First-principles data

| compound | space group | theory | remark | net spin moment [μB/atom] |
|---|---|---|---|---|
| Co1 Cu1 Fe1 N4 Ni1 Sr2 | P4mm | DFT-r2SCAN | the magnetic order is undecided | 0.54 |
| B1 Be1 H5 | I212121 | DFT-r2SCAN | - | 0.00 |
| Ni2TeS2 | Pmn21 | r²SCAN+rVV10 | - | 0.00 |
| Ge2SiP4 | I-4 | r²SCAN+rVV10 | - | 0.00 |
| Ge1 Se3 | P43 | r²SCAN+rVV10 | - | 0.00 |
| Mn6PtSi | P-6m2 | DFT-r2SCAN | - | 0.99 |
| Fe-Ru-Pd compound Fe4Ru3Pd | P-6m2 | DFT-r2SCAN | - | 0.00 |
| tungsten sulfide (W2S5) | P3 | r²SCAN+rVV10 | - | 0.00 |
| Fe3 Mg2 O9 Sb1 | P63/mcm | r²SCAN+U | - | 0.00 |
| iron telluride (FeTe) | I-4m2 | DFT-r2SCAN | the magnetic order is undecided | 0.00 |
| Rb2(NH2)Cl | Pmc21 | r²SCAN+rVV10 | - | 0.00 |
| barium yttrium silicide (BaY3Si2) | P-1 | DFT-r2SCAN | - | 0.01 |
| indium titanium fluoride (In2TiF6) | C2/m | r²SCAN+U | - | 0.00 |
| Ge1 O2 Si2 | P42/mcm | DFT-r2SCAN | - | 0.00 |
| Bi1 Se6 Si2 | C2 | r²SCAN+rVV10 | - | 0.00 |
| copper cobalt oxide (Cu2Co3O5) | R3m | r²SCAN+U | - | 0.00 |